Simulation summary

MACE-MPA-0 (machine-learned potential) predicts that Sn<sub>2</sub>PdCu<sub>3</sub>Ag<sub>2</sub> (space group Pm, no. 6) (remark: without LO-TO splitting) has a highest phonon wavenumber at q = 0 (without LO–TO splitting) of 169 cm^-1.
optB88-vdW gives BaSrZr2O6 (space group Fm-3m) an average volume per atom of 14.9 Å³ per atom.
PBE gives GaIn<sub>2</sub>As<sub>3</sub> (space group Imm2, no. 44) a heat of formation of -0.27 eV atom⁻¹.
PBE gives Cr<sub>2</sub>MgTe<sub>4</sub> (space group Fd-3m, no. 227) (at 5 GPa) a unit-cell edge length a of 11.32 Å, a crystallographic density D<sub>x</sub> of 5.848 g/cm3, an average nearest-neighbor distance of 2.695 Å and a Te-site bond length averaged over the 4 nearest neighbours of 2.696 Å.
r²SCAN gives Na2CsScF6 (space group I4/m) a conduction-band effective mass of 0.60 m0.
mBJ predicts that ZrSiO4 (space group P2) has a calculated energy gap of 5.73 eV. Measurements on ZrSiO4 (amorphous) find a band gap of 6.0 eV.
r²SCAN gives InMgSe<sub>2</sub>I (space group P2/m, no. 10) a directional harmonic mean hole mass ⟨1/m<sub>h</sub>*⟩⁻¹ of 0.466 m0.
SevenNet-0 (machine-learned potential) gives Al<sub>4</sub>CuMn (space group I422, no. 97) an average volume per atom of 15.2 Å³ per atom.
PBEsol gives Hf1 O6 Sn1 Zn2 (space group R3) (under biaxial strain of -1.2% in the (11-20) plane) a unit-cell edge length a of 5.239 Å, a unit cell dimension c of 14.02 Å, a crystallographic density D<sub>x</sub> of 7.749 g/cm3, an average nearest-neighbor distance of 1.994 Å, a min. O–1NN distance of 1.973 Å and a longest O bond length in the first coordination shell of 2.330 Å.
PBEsol gives antimony pentaselenide (space group Fdd2, no. 43) an average volume per atom of 29.8 Å³ per atom.
PBEsol predicts that AlAuTe<sub>2</sub> (space group P3m1, no. 156) (-2.4% biaxial strain in the (0001) plane) has an ε<sub>zz</sub> (z normal to the (0001) plane) of 2.034 %.
LDA predicts that ScMgSe<sub>2</sub>I (space group I-4m2, no. 119) (at 6 GPa) has a calculated energy gap of 1.67 eV.
PBE gives SnSi<sub>5</sub>C<sub>6</sub> (space group P3m1, no. 156) an elastic constant C<sub>13</sub> of 53.46 GPa, an elastic constant C<sub>33</sub> of 485.9 GPa, an elastic constant C<sub>44</sub> of 128.1 GPa, a ν<sub>VRH</sub> of 0.181, an empirically predicted hardness H<sub>V</sub> of 23.45 GPa and a longitudinal wave speed c<sub>L</sub> in a polycrystal of 9.964 km/s.
PBEsol+D3(BJ) gives calcium sulfate (space group F-43m, no. 216) (-1% uniaxial strain along [111]) an energy difference ΔE with respect to the unstrained lattice of 0.125 meV atom⁻¹ and a σ (uniaxial, tension positive) of -0.155 GPa.
PBEsol gives RuCo2 (space group P-3m1) (on the lattice of FeCo2) a c-axis Drude plasma frequency of 7.047 eV, a ρ × λ (directional average) of 4.022 10⁻¹⁶ Ω m², a ρ<sub>0λ</sub> within the basal plane of 3.775 10⁻¹⁶ Ω m² and a ρλ product along [001] of 4.629 10⁻¹⁶ Ω m².
r²SCAN predicts that Sn<sub>2</sub>CdO<sub>3</sub> (space group C2/m, no. 12) has a directional harmonic mean hole mass ⟨1/m<sub>h</sub>*⟩⁻¹ of 1.217 m0.